DFT results

DFT (PBE) run on orthorhombic Cu3Ni in Pmmm, No. 47 finished: volume = 12 Å³/atom
DFT (PBE) run on monoclinic Sc2YLaO6 in Pm, No. 6 finished: volume = 14 Å³/atom